Simulation summary

Mg2CrTaN4 in P2/m, +1.5% uniaxial strain along [100] by HSE06 → net magnetization 0.00 μB/atom
CuPt4Mn3 in P4/mmm by HSE06 (remark: not the ground state; doubtful: it relaxed to a cell whose proportions differ from the given one's by over 8%) → net magnetization 1.77 μB/atom
VTi3S3Se5 in P3m1 by rev-vdW-DF2 → net magnetization 0.05 μB/atom
diiron silicide in P-3m1, -0.8% uniaxial strain along [0001] by LDA → net magnetization 0.64 μB/atom